Simulation summary

Compound & Space group & Case & Method & Result \\
\hline
CCl2F3I & Cmce & +1.2% uniaxial deformation along [001] & r2SCAN+D3(BJ)-ATM & directional harmonic mean hole mass ⟨1/m_h*⟩⁻¹ 1.400 m_e; total energy per atom referenced to zero strain 0.085 meV/atom; stress along the uniaxial loading direction (positive for tension) 0.116 GPa \\
BeMg3S2Se2 & R3m & -2.25% biaxial strain in the (10-10) plane & r2SCAN & directional harmonic mean hole mass ⟨1/m_h*⟩⁻¹ 0.674 m_e; total energy per atom referenced to zero strain 2.794 meV/atom; mean in-plane normal stress in the tension-positive convention -0.676 GPa \\
LiAuH2S2 & Pm & - & PBEsol & directional harmonic mean hole mass ⟨1/m_h*⟩⁻¹ 0.324 m_e \\
Sc2In2BN5 & R3m & external pressure of 20 GPa & PBEsol & directional harmonic mean hole mass ⟨1/m_h*⟩⁻¹ 0.807 m_e \\